Computed values

crystal & system & method & remark & O 1s binding energy shift without final-state effects, relative to the O average in the defect-free film [eV] & initial-state contribution to the O 1s binding energy shift, referenced to the same atom with no defect present [eV] \\
\hline
amorphous InGaZnO$_{4}$ with a low mass density of 4.75 g cm⁻³ & O atom (bonded to 1 In and 2 Ga; 3.03 Å from the defect) at an O vacancy holding two H (charge +2; as one H on metal and a hydroxyl; the missing O was bonded to 2 In and 1 Zn; nearest metals In at 2.0 Å, Zn at 2.5 Å, Zn at 2.8 Å, Zn at 3.7 Å and Ga at 4.0 Å) & r2SCAN & not checked against measurements; a learned potential made the glass; includes a lasting rearrangement of the glass; without the cell's charged background, about 0.2 eV higher per unit of positive charge; with the core hole its sign may differ & 0.39 & -0.15 \\